DFT results

1. AlB<sub>4</sub>O<sub>6</sub>N [#216]: HSE06 computed electronic band gap 8.9 eV
2. Mg<sub>2</sub>Si<sub>2</sub>Te<sub>5</sub>S [#3]: HSE06 computed electronic band gap 1.7 eV
3. MoSiO<sub>4</sub> [#12]: HSE06 computed electronic band gap 0.8 eV
4. B<sub>5</sub>C<sub>2</sub> [#14]: r²SCAN computed electronic band gap 2.9 eV
5. Os<sub>4</sub>Cs<sub>9</sub>O<sub>21</sub> [#1]: HSE06 computed electronic band gap 2.6 eV
6. WFeMnBa<sub>4</sub>SbO<sub>12</sub> [#105]: HSE06 computed electronic band gap 1.9 eV
7. Sc2MoO6 [Pbcn], no spin: r²SCAN computed electronic band gap 2.5 eV
8. Zn3AsON3 [Cm]: HSE06 computed electronic band gap 2.4 eV
9. W<sub>2</sub>MgCN<sub>2</sub> [#194]: HSE06 (remark: without spin-orbit coupling) computed electronic band gap 0.0 eV
10. Re<sub>2</sub>PCl<sub>13</sub> [#11]: r²SCAN+rVV10 computed electronic band gap 1.7 eV
11. AcAs [#194]: G0W0 with spin-orbit coupling computed electronic band gap 0.6 eV
12. Zn<sub>5</sub>MnO<sub>11</sub>H<sub>6</sub>F [#156]: HSE06 computed electronic band gap 1.2 eV